r²SCAN+U gives Be4NiO5 (Pmn21) a shear elastic modulus of 129.1 GPa and a modulus of elasticity of 322 GPa.